{"compound": "freestanding Hf0.5Zr0.5O2 membrane with (011) faces and 8 cation layers, derived from the polar oIII polymorph (Pca2_1)", "system": "clean slab, biaxial strain of +1.5%, polar axis along c, alternating Hf/Zr layers", "method": "r2SCAN on r2SCAN+rVV10 geometries", "remark": "not checked against measurements", "energy of the equally strained crystal that it was cut from relative to the bulk monoclinic (P21/c) phase without strain [meV per cation]": 65.7}